Calculated properties

* (001) surface of non-polar orthorhombic (Pbcn) ZrO2, with water at a chemical potential of -1.5 eV from a free molecule's energy at 0 K, lowest termination found: r2SCAN+rVV10 (remark: this method missed its lab check; the Pbcn crystal isn't quite a minimum) surface energy 1.49 J/m²
* (110) surface of tetragonal (P42/nmc) HfO2, indexed on the primitive cell, with water at a chemical potential of -1.5 eV from a free molecule's energy at 0 K, lowest termination found: r2SCAN+rVV10 (remark: this method missed its lab check) surface energy 1.60 J/m²
* the (110) surface of monoclinic (P21/c) Hf0.5Zr0.5O2, with water at a chemical potential of -1.5 eV from a free molecule's energy at 0 K, lowest termination found: r2SCAN+rVV10 (remark: this method missed its lab check) surface energy 1.56 J/m²